r2SCAN molecular dynamics gives the recoil ejection of HfCl from the surface of rearranged form of bare monoclinic HfO2(001), then modified (added HCl: 0.9 per nm²) (kick along the outward normal to the group HfCl as a whole with ligands that it shared with its neighbours, which has 5 Hf-O and 1 Cl-Hf bonds to the surface and whose Hf lies 1.97 Å below the highest atom, 1.06 nm² cell at 0 K, one trajectory after a recoil of 18.75 eV, the departing fragment being the kicked atoms with any ligands that hung on them, less any that have broken away) a decelerating force on the departing fragment at 112.3 fs of 3.87 eV/Å, a decelerating force on the departing fragment at 137.8 fs of -0.03 eV/Å, a decelerating force on the departing fragment at 166.3 fs of 2.34 eV/Å, a decelerating force on the departing fragment at 200.8 fs of 2.46 eV/Å and a decelerating force on the departing fragment at 239.8 fs of 1.23 eV/Å.